DFT results

Compound; System; Theory; Result
transition state of the gas-phase oxygen transfer Ir(EtCp)(CO) + N2O → IrO(EtCp)(CO) + N2; triplet path; ωB97X-D3(BJ); "N-O distance (breaking bond) 1.30 Å; N-O Mayer bond order (breaking bond) 1.19; Ir-O distance (forming bond) 2.37 Å; Ir-O Mayer bond order (forming bond) 0.30"
reactant complex of the gas-phase oxygen transfer Ir(C2H4)(acac) + N2O → IrO(C2H4)(acac) + N2; "singlet; acac: acetylacetonate"; ωB97X-D3(BJ); "N-O distance (bond that the reaction breaks) 1.19 Å; N-O Mayer bond order (bond that the reaction breaks) 1.81; Ir-O distance (bond that the reaction forms) 4.24 Å; Ir-O Mayer bond order (bond that the reaction forms) 0.06"
gas-phase transition state of RuCl2(CO)2 + N2O -> RuOCl2(CO)2 + N2 (O transfer); singlet path; ωB97X-D3(BJ); "N-O distance (breaking bond) 1.63 Å; N-O Mayer bond order (breaking bond) 0.49; Ru-O distance (forming bond) 1.89 Å; Ru-O Mayer bond order (forming bond) 0.90"